Ru2Al3 in I4/mmm, Zn substituting for Al (next to 9 Al and 5 Ru), 1 in 15 by PBEsol → lattice parameter a 3.068 Å, cell parameter along the c axis 14.27 Å, avg. dopant–NN distance (14 neighbors) 2.763 Å, relative change in volume per atom -0.185 %